Simulation summary

When a C atom (in C2H5N; bonded to 3 H and N) of the adsorbed product of the step NMe2* → MeN=CH2* + H* (earlier: NMe2 is adsorbed alone) on uncovered (0001) face of ruthenium (θ = 0.99 nm⁻²) is calculated with r²SCAN ΔSCF on r²SCAN+rVV10 geometries (remark: its lab check passed, but had no case like this; the product may have lower forms), the binding energy of the C 1s photoemission line (zero at the Fermi level, calibrated using one measured line) is 284.95 eV. We ran PBEsol ΔSCF on r²SCAN+rVV10 geometries on a C atom (bonded to 3 H and C; one of 2 alike) of intact adsorbed iPrOH on bare m-HfO$_2$($\bar{1}$11) surface (θ = 0.76 nm⁻²) (remark: its lab check passed, but had no case like this) and found that its C 1s BE (vs. E$_{vac}$ of the adsorbate-free surface, one-point calibration to experiment) is 290.34 eV. We ran PBEsol ΔSCF on r²SCAN+rVV10 geometries on a surface C atom (bonded to 3 H, and to C of the adsorbate; 1.4 Å below the adsorbate-free surface's top heavy atom) beside reacted hexafluoroacetylacetone (enol) (turned into C6H5F6O2 (with CH3 from the slab, on Si)) on α-cristobalite SiO2(101) with 2.4 OSiMe3 and 2.4 OH per nm² (coverage 0.61 per nm²) (remark: its lab check passed, but had no case like this; one of several forms of this termination; other products may be lower) and found that its C 1s BE (vs. E$_{vac}$ of the adsorbate-free surface, one-point calibration to experiment) is 289.62 eV. When a C atom (bonded to O and 2 C) of intact adsorbed acetylacetone (enol) on bare cubic TaN(100), distorted (coverage 0.65 per nm²) is calculated with RPBE ΔSCF on r²SCAN+rVV10 geometries (remark: its lab check passed, but had no case like this; the thin slab distorts; the surface is metastable, as it has a lower form; the slab is probably too thin, so it may be 0.4 eV off; at best metastable, as a reacted form is lower), the binding energy of the C 1s photoemission line (zero at the Fermi level, calibrated using one measured line) is 286.16 eV. When a C atom (bonded to H, 2 C and Ru; one of 3 alike) of intact adsorbed (2,4-dimethylpentadienyl)(ethylcyclopentadienyl)ruthenium on uncovered (110) face of molybdenum (θ = 0.89 nm⁻²) is calculated with r²SCAN ΔSCF on r²SCAN+rVV10 geometries (remark: its lab check passed, but had no case like this; partly dissociated, with a bond stretched by over 18%), the binding energy of the C 1s photoemission line (zero at the Fermi level, calibrated using one measured line) is 284.20 eV. We ran HSE06 ΔSCF on r²SCAN+rVV10 geometries on a C atom (bonded to 2 H, N and C) of intact adsorbed (3-dimethylaminopropyl)dimethylindium on bare a-InGaZnO$_4$ surface (θ = 0.86 nm⁻²) (remark: its lab check passed, but had no case like this; one small patch, and a learned potential made the glass; partly dissociated, with a bond stretched by over 18%; at best metastable, as a reacted form is lower) and found that its C 1s BE (vs. E$_{vac}$ of the adsorbate-free surface, one-point calibration to experiment) is 292.39 eV. We ran HSE06 ΔSCF on r²SCAN+rVV10 geometries on a C atom (in CH3AlCl; bonded to 3 H and Al) of reacted AlMe2Cl (split into CH3AlClF (with F from the slab, on F) and CH3 (on Si)) on Si(100)-(2×1), with one F on each dimer atom (coverage 0.85 per nm²) (remark: its lab check passed, but had no case like this; other products may be lower) and found that its C 1s BE (vs. E$_{vac}$ of the adsorbate-free surface, one-point calibration to experiment) is 289.83 eV. We ran r²SCAN ΔSCF on r²SCAN+rVV10 geometries on a C atom (bonded to 2 H, O and C; one of 4 alike) of intact adsorbed Hf(OEt)4 on hydroxylated α-Al$_2$O$_3$ (0001) facet with bridge-bonded OH at a surface concentration of 15.3/nm² (θ = 0.73 nm⁻²) (remark: its lab check passed, but had no case like this) and found that its C 1s BE (vs. E$_{vac}$ of the adsorbate-free surface, one-point calibration to experiment) is 290.94 eV.